First-principles data

rhombohedral GaAlAsP [No. 160]; HSE06; lattice thermal conductivity in its best direction at 300 K by the Boltzmann equation in HSE06: 53.05 W/(m K)
rhombohedral promethium sesquisulfide (Pm₂S₃) [No. 167]; HSE06; lattice thermal conductivity in its best direction at 300 K by the Boltzmann equation in HSE06: 4.33 W/(m K)
geikielite (magnesium titanium trioxide) [No. 148]; HSE06; lattice thermal conductivity in its best direction at 300 K by the Boltzmann equation in HSE06: 11.46 W/(m K)
rhombohedral Ba₄PtO₆ [No. 167]; HSE06; lattice thermal conductivity in its best direction at 300 K by the Boltzmann equation in HSE06: 2.91 W/(m K)
trigonal YAlTeO₆ [No. 149], temperature: 300; HSE06; lattice thermal conductivity in its best direction at 300 K by the Boltzmann equation in HSE06: 13.62 W/(m K); mean lattice thermal conductivity with one isotope of each element at 300 K by the Boltzmann equation in HSE06: 12.72 W/(m K); share of the heat-carrying phonons' scattering that is by four-phonon collisions at 300 K by the Boltzmann equation in HSE06: 2.8 %; free path beyond which half of the heat is carried at 300 K by the Boltzmann equation in HSE06: 47.7 nm; lattice thermal conductivity along a at 300 K by the Boltzmann equation in HSE06: 13.62 W/(m K); lattice thermal conductivity along b at 300 K by the Boltzmann equation in HSE06: 13.62 W/(m K)
Mg2ZnTe3 [Cc], temperature: 300; HSE06; lattice thermal conductivity in its best direction at 300 K by the Boltzmann equation in HSE06: 11.42 W/(m K); mean lattice thermal conductivity with one isotope of each element at 300 K by the Boltzmann equation in HSE06: 10.99 W/(m K); share of the heat-carrying phonons' scattering that is by four-phonon collisions at 300 K by the Boltzmann equation in HSE06: 16.5 %; free path beyond which half of the heat is carried at 300 K by the Boltzmann equation in HSE06: 268.4 nm; lattice thermal conductivity along a at 300 K by the Boltzmann equation in HSE06: 11.06 W/(m K); lattice thermal conductivity along b at 300 K by the Boltzmann equation in HSE06: 10.16 W/(m K)
rhombohedral Mg₂InSbO₆ [No. 146]; HSE06; lattice thermal conductivity in its best direction at 300 K by the Boltzmann equation in HSE06: 11.32 W/(m K)
rhombohedral SnP₂S₆ [No. 146], temperature: 300; HSE06+D3; lattice thermal conductivity in its best direction at 300 K by the Boltzmann equation in HSE06: 7.40 W/(m K); mean lattice thermal conductivity with one isotope of each element at 300 K by the Boltzmann equation in HSE06: 5.58 W/(m K); share of the heat-carrying phonons' scattering that is by four-phonon collisions at 300 K by the Boltzmann equation in HSE06: 6.1 %; free path beyond which half of the heat is carried at 300 K by the Boltzmann equation in HSE06: 77.6 nm; lattice thermal conductivity along a at 300 K by the Boltzmann equation in HSE06: 7.40 W/(m K); lattice thermal conductivity along b at 300 K by the Boltzmann equation in HSE06: 7.40 W/(m K)
ZnAs2 [P21/c]; HSE06; lattice thermal conductivity in its best direction at 300 K by the Boltzmann equation in HSE06: 11.99 W/(m K); rise in the lattice thermal conductivity in HSE06 at 300 K with one isotope of each element: 1.0 %
wurtzite magnesium telluride [No. 186], temperature: 300; HSE06; lattice thermal conductivity in its best direction at 300 K by the Boltzmann equation in HSE06: 17.28 W/(m K); mean lattice thermal conductivity with one isotope of each element at 300 K by the Boltzmann equation in HSE06: 16.00 W/(m K); share of the heat-carrying phonons' scattering that is by four-phonon collisions at 300 K by the Boltzmann equation in HSE06: 20.1 %; free path beyond which half of the heat is carried at 300 K by the Boltzmann equation in HSE06: 128.8 nm; lattice thermal conductivity along a at 300 K by the Boltzmann equation in HSE06: 14.26 W/(m K); lattice thermal conductivity along b at 300 K by the Boltzmann equation in HSE06: 14.26 W/(m K)
La2MgGeO6 [R-3]; HSE06; lattice thermal conductivity in its best direction at 300 K by the Boltzmann equation in HSE06: 2.99 W/(m K)
orthorhombic RbLa₂CuS₄ [No. 63], temperature: 300; HSE06; lattice thermal conductivity in its best direction at 300 K by the Boltzmann equation in HSE06: 2.16 W/(m K); mean lattice thermal conductivity with one isotope of each element at 300 K by the Boltzmann equation in HSE06: 1.69 W/(m K); share of the heat-carrying phonons' scattering that is by four-phonon collisions at 300 K by the Boltzmann equation in HSE06: 16.2 %; free path beyond which half of the heat is carried at 300 K by the Boltzmann equation in HSE06: 27.9 nm; lattice thermal conductivity along a at 300 K by the Boltzmann equation in HSE06: 2.16 W/(m K); lattice thermal conductivity along b at 300 K by the Boltzmann equation in HSE06: 1.39 W/(m K)